Crystal  Symmetry  Case  Functional  Volume [Å³/atom]
InSnCu2  P-3m1  P-3m1 order with 25% unlike pairs  r2SCAN meta-GGA  18.5